Computed values

compound  symmetry  system  functional  remark  ⁹¹Zr principal hyperfine coupling constant of smallest magnitude [MHz]  intermediate-magnitude principal value of the ⁹¹Zr hyperfine tensor [MHz]  ⁹¹Zr hyperfine interaction tensor eigenvalue of greatest magnitude [MHz]
hafnium zirconium oxide (HfZrO₄)  Pc  W incorporated on the Hf sublattice adjacent to Ga incorporated on the Hf sublattice, polar orthorhombic phase, Hf and Zr in alternate (001) planes, charge -1, spin 1, about C1 symmetry, nucleus: Zr with 7 O at 2.08 to 2.29 Å, 3.38 Å from the atom with the most spin  HSE06  hardly checked against measurements for such a metal; the isotropic part is numerically unsure by about 3 MHz; the isotropic part lacks core polarization  -5.61  -6.22  -7.49
monoclinic ZrO2  P21/c  W on Zr's site, charge +1, spin 1/2, about C1 symmetry, nucleus: Zr with 7 O at 2.04 to 2.27 Å, 3.33 Å from the atom with the most spin  HSE06  hardly checked against measurements for such a metal; the isotropic part is numerically unsure by about 3 MHz; the isotropic part lacks core polarization  -4.58  -5.05  -6.52
zircon-type ZrSiO₄  -  P incorporated on the Si sublattice adjacent to P incorporated on the Si sublattice, charge +1, spin 1/2, about Cs symmetry, nucleus: Zr with 8 O at 2.18 to 2.37 Å, with the most spin  HSE06  hardly checked against measurements for such a metal; this charge is never the stable one; much of the isotropic part may be the PAW potential's error; the isotropic part is numerically unsure by about 3 MHz; the orbital term is left out, and may be large; the isotropic part lacks core polarization  135  135  218
monoclinic HfO₂  P2₁/c  O vacancy adjacent to Zr incorporated on the Hf sublattice, charge +1, spin 1/2, on the O site with 3 Hf at a mean 2.08 Å, about C1 symmetry, nucleus: Zr with 6 O at 2.03 to 2.24 Å, part of the defect and with the most spin  HSE06  the isotropic part is numerically unsure by about 3 MHz; the isotropic part lacks core polarization  -68.2  -76.3  -116